Ni2In2Sn (space group P-3m1) by r2SCAN meta-GGA → volume 17.6 Å³ per atom